Computed values

formula  symmetry  case  expt.  theory  remark  result
Au₉CuIn₂  P4/mmm, tetragonal  -  -  DFT (r2SCAN)  -  density of states within about 0.4 eV of the Fermi energy 0.306 states/eV per atom
ZrTa₂SiC₄  P3m1, trigonal  Zr-site Y (Y_Zr), 1 in every 4 substituted  -  optB88-vdW  -  density of states within about 0.4 eV of the Fermi energy 0.423 states/eV per atom
NbWS₄  R3m, rhombohedral  S-site As (As_S) (site 3 of 8), 1 in every 24 substituted  -  rVV10  doubtful: it relaxed to a cell whose proportions differ from the given one's by over 8%  density of states within about 0.4 eV of the Fermi energy 0.407 states/eV per atom
Ta₆GaSb  Pm3̄, cubic  neutral Ga vacancy (V_Ga), 32 atoms per supercell  -  DFT (r2SCAN)  -  density of states within about 0.4 eV of the Fermi energy 0.954 states/eV per atom
diamond cubic Sn  -  substitutional Lu dopant (Lu_Sn), x_Lu = 3.12%  -  DFT (r2SCAN)  -  density of states within about 0.4 eV of the Fermi energy 0.203 states/eV per atom
Sc₈PdCu₂  C2/m, monoclinic  -  -  vdW-DF3-opt2  -  density of states within about 0.4 eV of the Fermi energy 1.024 states/eV per atom
HfWTi₂C₄  R3̄m, rhombohedral  C-site P (P_C) (next to 3 Hf and 3 Ti), 1 in every 16 substituted  -  DFT-PBEsol  doubtful: the cells may differ in a second way, such as a distortion that only some of them made, so their differences needn't come from the stated change  density of states within about 0.4 eV of the Fermi energy 0.248 states/eV per atom
CaRhAl₅  P4/mmm, tetragonal  -  -  r2SCAN+SOC  -  density of states within about 0.4 eV of the Fermi energy 0.331 states/eV per atom
Zr₃PtPd₂Zn₃  P31m, trigonal  -  -  DFT (r2SCAN)  -  density of states within about 0.4 eV of the Fermi energy 0.662 states/eV per atom
Sr2Pd3AsP2  Immm  neutral Pd vacancy (site 2 of 4), 32-atom cell  -  r2SCAN+SOC  -  density of states within about 0.4 eV of the Fermi energy 0.328 states/eV per atom
Cr2Ir9Ni  P4/mmm  -  -  DFT-PBEsol  -  density of states within about 0.4 eV of the Fermi energy 0.918 states/eV per atom; spin polarization near the Fermi level 9.97 %; maximum local spin moment 0.870 Bohr magnetons
Ca8Ga2Si  C2/m  -  -  hybrid DFT (HSE06)  -  density of states within about 0.4 eV of the Fermi energy 0.428 states/eV per atom
L12 FePt₃  -  -  ordered moment = 3.3 μB (Cu3Au type, for Fe, 0 K, saturation moment)  DFT (r2SCAN)  not the ground state  density of states within about 0.4 eV of the Fermi energy 0.795 states/eV per atom; spin polarization near the Fermi level -33.86 %; maximum local spin moment 3.575 Bohr magnetons
RhNiAuIn  F4̄3m, cubic  -  -  vdW-DF3-opt1  -  density of states within about 0.4 eV of the Fermi energy 0.652 states/eV per atom
AuCu₅Sn₃Bi₃  P3m1, trigonal  neutral Au-on-Sn antisite defect (Au_Sn) (site 2 of 3), 36 atoms per supercell  -  hybrid DFT (HSE06)  -  density of states within about 0.4 eV of the Fermi energy 0.323 states/eV per atom
Ca₃Mg₈La  R3m, rhombohedral  Mg-site Cu (Cu_Mg) (site 1 of 4), 1 in every 32 substituted  -  DFT (r2SCAN)  -  density of states within about 0.4 eV of the Fermi energy 0.673 states/eV per atom
W₂IrCo  P4/mmm, tetragonal  -  -  hybrid DFT (HSE06)  -  density of states within about 0.4 eV of the Fermi energy 0.371 states/eV per atom
Ni₅ZnP  P4/mmm, tetragonal  -  -  r2SCAN+SOC  -  density of states within about 0.4 eV of the Fermi energy 0.909 states/eV per atom
ZrAgCu  P6̄m2, hexagonal  -  -  r2SCAN+SOC  -  density of states within about 0.4 eV of the Fermi energy 0.624 states/eV per atom
TiNb5Mo4Co2  I4mm  -  -  DFT-PBEsol  -  density of states within about 0.4 eV of the Fermi energy 0.885 states/eV per atom; GH 62.06 GPa; aggregate Young's modulus Y (VRH) 170.2 GPa; ΔE_mix vs. P4/mmm Ti₃Mo₂Co and P4/mmm Nb₃Mo₂Co -16.91 meV/atom; ν_VRH 0.371; longitudinal acoustic velocity (polycrystalline average) 5.755 km s⁻¹
HfZr₂Pd₄As₄  P1, triclinic  neutral Zr self-interstitial (Zrᵢ), 33 atoms per supercell  -  hybrid DFT (HSE06)  -  density of states within about 0.4 eV of the Fermi energy 0.306 states/eV per atom
Sc12In3Sn  P4/mmm  Ga substituting for In (site 1 of 2), 1 in 6  -  DFT (r2SCAN)  doubtful: the average over energy may be far from the value at the Fermi level itself, and can even change the other way  density of states within about 0.4 eV of the Fermi energy 1.449 states/eV per atom
NiAu₂  I4/mmm, tetragonal  Au-site Pt (Pt_Au), 1 in every 18 substituted  -  DFT (r2SCAN)  -  density of states within about 0.4 eV of the Fermi energy 0.819 states/eV per atom; maximum local spin moment 0.781 Bohr magnetons
HfZrTaS₆  -  S-site Br (Br_S) (next to 1 Hf and 2 Zr) in a sheet, 1 in every 18 substituted  -  DFT-PBEsol  doubtful: this method may have relaxed the cell to another structure than the given one  density of states within about 0.4 eV of the Fermi energy 0.401 states/eV per atom
V₉Te₈  P1, triclinic  vanadium-site Bi (Bi_V) (site 1 of 9), 1 in every 18 substituted  -  r2SCAN+D3(BJ)-ATM  doubtful  density of states within about 0.4 eV of the Fermi energy 0.402 states/eV per atom; spin polarization near the Fermi level 64.20 %; cell spin magnetic moment 24 Bohr magnetons; maximum local spin moment 2.518 Bohr magnetons
Co₃NiGe₈  C2, monoclinic  neutral Co vacancy (V_Co) (site 3 of 3), 36 atoms per supercell  -  DFT (r2SCAN)  -  density of states within about 0.4 eV of the Fermi energy 0.328 states/eV per atom
Co₃Cu₄Al  P3m1, trigonal  Cu-site Mn (Mn_Cu) (site 3 of 4), x_Mn = 6.25%  -  DFT-PBEsol  -  density of states within about 0.4 eV of the Fermi energy 0.718 states/eV per atom; spin polarization near the Fermi level -46.97 %; cell spin magnetic moment 23.19 Bohr magnetons; maximum local spin moment 3.252 Bohr magnetons
AuAg₃In  R3m, rhombohedral  In-site Mg (Mg_In), 1 in every 7 substituted  -  DFT-PBEsol  -  density of states within about 0.4 eV of the Fermi energy 0.308 states/eV per atom
Mn₆GeSn  Pm3̄, cubic  -  -  DFT (r2SCAN)  -  density of states within about 0.4 eV of the Fermi energy 0.567 states/eV per atom; spin polarization near the Fermi level -57.16 %; maximum local spin moment 3.785 Bohr magnetons
Zr3Sc3Sn2  Fmmm  -  -  vdW-DF-cx  -  density of states within about 0.4 eV of the Fermi energy 1.264 states/eV per atom
IrB₃  P6̄m2, hexagonal  neutral Ir vacancy (V_Ir), 72 atoms per supercell  -  DFT (r2SCAN)  -  density of states within about 0.4 eV of the Fermi energy 0.359 states/eV per atom
YCo3Cu2  P6/mmm  Ir substituting for Co, 1 in 18  -  DFT (r2SCAN)  -  density of states within about 0.4 eV of the Fermi energy 0.619 states/eV per atom; spin polarization near the Fermi level -39.45 %; cell spin magnetic moment 25.15 Bohr magnetons; maximum local spin moment 1.781 Bohr magnetons